{"formula": "tetragonal Zr₂Ge", "sg": "I4/mcm", "xc": "HISS", "density of states within about 0.2 eV of the Fermi level [states/eV per atom]": 0.385}
{"formula": "rhombohedral ordered Si₀.₅Ge₀.₃₇₅Sn₀.₁₂₅", "sg": "R3m", "xc": "DFT (PBEsol)", "volume [Å³ per atom]": 22.6}
{"formula": "tetragonal KNaS", "sg": "P4/nmm", "xc": "LDA (VWN)", "theoretical smallest direct gap [eV]": 2.289}
{"formula": "Ga5Al3P5As3", "sg": "P3m1", "case": "on the lattice of In5Al3P5As3", "xc": "DFT-LDA", "theoretical band gap [eV]": 0.30}
{"formula": "orthorhombic Sc₂YN₃", "sg": "Immm", "xc": "M11-L", "remark": "doubtful", "mean electron effective mass [electron masses]": 0.29}
{"formula": "monoclinic Ta₂Li", "sg": "P2₁/m", "case": "at 15 GPa", "xc": "HSE06 hybrid DFT", "density of states within about 0.2 eV of the Fermi level [states/eV per atom]": 0.617}
{"formula": "tetragonal Rh₂CuAl", "sg": "P4mm", "xc": "LDA (VWN)", "density of states within about 0.2 eV of the Fermi level [states/eV per atom]": 0.902, "mean Fermi velocity [10⁵ m/s]": 2.957}
{"formula": "trigonal MgCd₃Zn₂O₆", "sg": "P3m1", "xc": "PET-MAD-S 1.6 (machine-learned potential)", "shear modulus (Hill average) [GPa]": 24.13, "Young's modulus (Hill average) [GPa]": 67.69, "elastic constant C11 [GPa]": 145.2, "elastic constant C12 [GPa]": 92.57, "elastic constant C13 [GPa]": 98.29, "elastic constant C33 [GPa]": 186.1}
{"formula": "rhombohedral In₂PBi", "sg": "R3m", "xc": "DFT (PBEsol)", "formation energy [eV per atom]": 0.01}
{"formula": "cubic La₃CoSn", "sg": "Pm-3m", "xc": "r2SCAN+rVV10", "density of states within about 0.2 eV of the Fermi level [states/eV per atom]": 0.677}
{"formula": "tetragonal Ca₃AuSn₂", "sg": "P4/mmm", "xc": "SevenNet-l3i5 (machine-learned potential)", "bulk modulus [GPa]": 43}
{"formula": "MgY2SiO6", "sg": "R-3", "xc": "DFT (PBEsol)", "elastic constant C33 [GPa]": 337.6, "elastic constant C44 [GPa]": 56.25, "Poisson's ratio (Hill average)": 0.313, "longitudinal speed of sound in a polycrystal [km/s]": 7.117, "transverse speed of sound in a polycrystal [km/s]": 3.712, "elastic Debye temperature [K]": 569.9}
{"formula": "monoclinic Cu₂HgGeS₃Te", "sg": "Cm", "xc": "HSE06 hybrid DFT", "volume [Å³ per atom]": 22.2}
{"formula": "tetragonal YAu₄CuGa₂", "sg": "P4/mmm", "xc": "MS0", "density of states within about 0.2 eV of the Fermi level [states/eV per atom]": 0.361}
{"formula": "Rb2SrOsO6", "sg": "Fm-3m", "xc": "DFT (PBEsol)", "shear modulus (Hill average) [GPa]": 40.14, "Young's modulus (Hill average) [GPa]": 103.0, "elastic constant C11 [GPa]": 171.3, "elastic constant C12 [GPa]": 33.25, "elastic constant C44 [GPa]": 27.48}
{"formula": "rhombohedral ordered Hg₀.₅Zn₀.₅O", "sg": "R3m", "xc": "r2SCAN meta-GGA", "remark": "without LO-TO splitting", "highest zone-center phonon frequency [cm⁻¹]": 589}